{"formula": "slab model of the orthorhombic Pca21 ZrO₂ (111) surface (free-standing, 2 cation layers)", "case": "c-axis polarization, per 46 Å² cell: 1 extra F⁻ on the positive side, 1 F in place of O on the negative side", "xc": "one-shot HSE06 on r2SCAN+rVV10 orbitals and geometries", "remark": "this method missed its lab check; the k-mesh can miss a band edge", "ionisation energy (from the bulk band edge, polarization's positive face) [eV]": 8.52, "ionisation energy (from the bulk band edge, polarization's negative face) [eV]": 7.96}
{"formula": "amorphous SiO₂ surface with a coverage of 4.1 OH/nm²", "case": "etch step (*O)SiF3 + CF4(g) → *OCF3 + SiF4(g) (CF4 breaking the last Si-O back bond; once the site has reacted with 2 HF), initial d(Si-F) = 1.56, 1.57, 1.57 Å and d(Si-O) = 1.60 Å at the reacting Si, 1.60 Å bond broken, cell area 1.45 nm²", "xc": "r2SCAN+rVV10", "remark": "one patch of a glass that a learned potential made; one site of one small amorphous model; the surface is metastable, as it has a lower form", "zero-point correction to the activation barrier (from the adsorbed state) [eV]": -0.02, "zero-point correction to the transition-state energy (relative to the separated reactants) [eV]": 0.00, "zero-point correction to the adsorption energy before reaction [eV]": 0.02, "zero-point correction to the reaction energy (from the separated reactants to the separated products) [eV]": -0.02}